DD-RSH-CAM gives yttrium substituting for aluminum (YAl) in Al7BN8 (Cm, #8) (ordered alloy, Wyckoff position 4b, coordinated by 4 N at an average distance of 1.90 Å) an Y–N nearest-neighbour bond length for charge -2 of 2.19 Å and an Y off-site displacement, q = -2 of 0.15 Å.